Calculated properties

Crystal & Space group & Case & measured & Method & Remark & Result \\
\hline
vasilite (Pd$_{16}$S$_7$) & - & (111) surface plane & - & RPBE & - & RPBE-calculated hydrogen adsorption energy ΔE_H* -0.31 eV \\
rutile SnO$_2$ & - & F in an interstitial position & - & r²SCAN & - & relaxation volume of one F interstitial 4.6 Å³; total magnetic moment of the cell with one extra F atom relative to the pristine cell 1 Bohr magnetons \\
MnFe$_7$ & I4/mmm & O in an interstitial position & - & r²SCAN & - & relaxation volume of one O interstitial 9.0 Å³; total magnetic moment of the cell with one extra O atom relative to the pristine cell 0.78 Bohr magnetons \\
HfTiN2 & C2/m & - & - & r²SCAN & - & formation enthalpy -1.90 eV atom⁻¹ \\
ordered In$_2$Se$_{0.5}$S$_{2.5}$ & P3m1 & - & - & HSE06 & - & calculated lowest direct bandgap 1.25 eV; calculated band gap with SOC 1.10 eV \\
VO$_2$ (010) & C2 & - & - & r²SCAN & - & surface energy γ 0.83 J/m^2 \\
In10Si2O19 & Cmc21 & - & - & HSEsol & - & calculated energy band gap 2.48 eV \\
YMoN$_2$ & P2/c & - & - & r²SCAN & - & bulk modulus K 211 GPa \\
Bi$_2$Fe$_4$O$_9$ & Pbam & - & - & r2SCAN+U & - & elongation of the crystal's equilibrium form 1.29; flatness of the Wulff polyhedron 1.09; dominant facet family's share of the equilibrium crystal shape (ECS) area 30 %; weighted surface energy of the Wulff shape 0.95 J/m^2; E$_{form}$ (5 nm NP) -1.488 eV atom⁻¹; sphericity Ψ of the equilibrium particle shape 0.93 \\
ScZn$_{11}$Al & Imm2 & slab: large & - & RPBE & relaxed again to a volume 8% larger than its try's & RPBE-calculated chlorine adsorption energy ΔE_Cl* -1.49 eV; OH adsorption energy (RPBE) -1.13 eV; RPBE-calculated ΔE$_{ads}$(Cl) − ΔE$_{ads}$(OH) -0.361 eV \\
Ba8W7MoN24 & P1 & (111) surface & - & r²SCAN & - & surface energy γ 0.65 J/m^2 \\
CuBe$_2$GaS$_4$ & I$\bar{4}$2m & - & - & r2SCAN, averaged at 300 K, over all directions & - & average hole effective mass 0.99 m_0 \\
chalcopyrite In$_{0.5}$Ga$_{0.5}$P & - & - & In0.5Ga0.5P (alloy, F-43m): band gap 1.9 eV (298 K, direct, random alloy (disordered Ga/In)) & HSE06 & - & calculated energy band gap 1.97 eV \\
SrZnSnSe4 & Ama2 & - & SrZnSnSe4 (orthorhombic): band gap 1.82 eV & HSE06 & - & calculated lowest direct bandgap 2.70 eV; calculated band gap with SOC 2.58 eV \\
Ni(ClO$_4$)$_2$ & R$\bar{3}$ & - & - & r2SCAN+U & - & D$_{calc}$ 2.92 g/cm^3; energy relative to competing phases 43 meV atom⁻¹ \\
NiZr$_2$N$_2$ & I4/mmm & - & - & r²SCAN & the magnetic order is undecided & largest local moment 0.08 Bohr magnetons; volume magnetization μ$_{0M}$ 0.02 T; abs(P(E$_F$)) 6 %; energy by which FM order is favored over the best competing order 1 meV per magnetic atom \\
B2 CoAl & - & - & formation enthalpy -26.4 kcal/mol, or -0.572 eV/atom (298 K) & r²SCAN & - & formation enthalpy -0.54 eV atom⁻¹ \\
Rb$_2$MgGeTe$_4$ & I$\bar{4}$2m & - & - & r²SCAN & - & formation enthalpy -0.86 eV atom⁻¹ \\
NbMo2O6 & P42nm & - & - & r2SCAN+U & - & formation enthalpy -2.40 eV atom⁻¹ \\
Hg$_3$BeTe$_4$ & P$\bar{4}$3m & - & - & HSE06+D3 & - & magnetic moment per atom 0.00 μB per atom \\
Ag$_3$SbO$_4$ & P4$_1$22 & - & - & r²SCAN & - & elongation of the crystal's equilibrium form 1.04; flatness of the Wulff polyhedron 1; dominant facet family's share of the equilibrium crystal shape (ECS) area 47 %; weighted surface energy of the Wulff shape 0.735 J/m^2; E$_{form}$ (5 nm NP) -0.688 eV atom⁻¹; sphericity Ψ of the equilibrium particle shape 0.93 \\
CaY$_{16}$Zn$_7$S$_{32}$ & P$\bar{4}$3m & - & - & r2SCANh & - & mean atomic volume 24.0 Å³ per atom \\
moganite (SiO$_2$) & - & (001) surface plane & SiO2 (phase not stated): mean surface energy 0.287 J/m² & r2SCAN+rVV10 & - & surface energy γ 1.83 J/m^2 \\
Fe$_8$Co$_2$Si & C2/m & - & - & r²SCAN & - & rigidity modulus 82 GPa; modulus of elasticity 214 GPa \\